1. GaBAl10N12 in P1: PBEsol+D3 (remark: doubtful: it includes the strain energy of another functional's geometry) energy of mixing from GaAl5N6 and BAl5N6 in the Cm structure -1.426 meV/atom